According to r2SCAN, the (010) facet of orthorhombic Pd5NiGeSi2 [Amm2] (11.3 Å thin film) has a density of states within about 0.2 eV of the Fermi level of 0.257 states/eV per atom.